Simulation summary

Mn2FeAs in F-43m, #216, +1% biaxial strain in the (110) plane by GGA-PBEsol -> orbital contribution to the magnetic moment of the most magnetic element 0.015 μ_B, E_strained − E_unstrained 2.566 meV per atom, average in-plane normal stress (+ tensile, − compressive) 3.667 GPa